* tungsten vanadium chromium nitride W₃VCrN₅ [R3m], at 1.5 GPa: PET-OMat-S (machine-learned potential) (remark: not the ground state) cell volume per atom 9.6 Å³ per atom
* intermetallic BaZnIn [C2/m]: r2SCAN cell volume per atom 29.4 Å³ per atom